## slab model of the orthorhombic Pca21 ZrO₂ (001) surface (free-standing, 6 cation layers), polar axis c, 1×2 cell, with 2 × (OH⁻ added on the positive face and H⁺ added on the negative face), doped with 1 N for O and 1 F for O per 53 Å² cell, dopants in the outermost cation layer at the polarization's positive face
LDA on r2SCAN+rVV10 geometries results
remark: not checked against measurements; includes a lasting rearrangement of the host
E_sol(N), HF and NH₃ consumed, H₂O released: 0.260 eV per N